Within RPBE-D3(0) on r²SCAN+rVV10 geometries, one H2 molecule on free-standing monolayer 1H-WS2 with a vacancy of one W and three of its S neighbours (cut from the upper face) (remark: r2SCAN+rVV10 missed its lab check on the few such cases measured; the defect has reconstructed, with an atom moved to another site; one such state, which may not be the lowest) is found to have an energy relative to the free gas (dissociated and chemisorbed) of -0.42 eV.